AlAgCu2S4 in I-42m / TASK / density of states within about 0.2 eV of the Fermi energy: 0.730 states/eV per atom
Al3PdSr in I4mm, +2.25% shear deformation between [001] and [110] / HSE06 / wavenumber of the lowest-lying optical phonon at the Brillouin zone centre (negative if imaginary): 104.8 1/cm